Simulation summary

DFT (PBEsol) predicts that the C-terminated 3C-SiC(111) surface functionalized with a 1:1:1 CN/F/P monolayer at a strain of −1.8% (remark: counted from the hydrogen-terminated face) has an induced surface stress of -4.13 N/m.

r²SCAN+D4 predicts that Mo3S6Br2 (space group Amm2) has a volume per atom of 24 Å³/atom.

r²SCAN+rVV10 gives RuY2Na (space group Fm-3m) a net magnetization of 0.0 μB per atom.

DFT (PBE) predicts that polycrystalline Cu containing 0.067% Zr (grain size 120 nm, Σ5(310) boundaries) has a segregation energy E_seg of -1.80 eV.

Our DFT code (r²SCAN) gives Ga-doped Ge with a doping level of 10^20.15 cm⁻³ and a growth temperature of 900 °C a log10 hole carrier concentration (cm-3) of 20.15 and a log₁₀(solubility/cm⁻³) of 20.94.

r²SCAN+D4 gives half-Heusler IrHfSb (space group F-43m) a crystal density of 13.18 g/cm3 and a decomposition energy ΔE_d (compound minus competing phases) of -282 meV per atom.

HSE06 hybrid DFT gives Zn5Cs2O6 (space group P-4m2) a calculated E_g of 2.8 eV.

r2SCAN meta-GGA predicts that FePuC2 (space group Amm2) has a decomposition energy ΔE_d (compound minus competing phases) of 70 meV per atom and an electronic density of states at the Fermi level N(E_F) of 0.54 per eV per atom.

DFT (PBE) gives half-Heusler BiAuCa(100) surface a vacuum work function of 3.7 eV.

r2SCAN meta-GGA gives FePS (space group P21/c) a net magnetization of 0.0 μB per atom.

VASP (PBE) gives Ga2AsP with a thickness of 1.5 µm and a doping concentration of 1 × 10¹⁵ cm⁻³ a breakdown voltage (BV) of 50.6 V, a log10 tunneling leakage at breakdown of -9.93 A/cm² and an electron threshold energy for impact ionization of 2.55 eV.

r²SCAN+rVV10 gives Hf6CBr12 (space group R-3) a net magnetization of 0.0 μB per atom.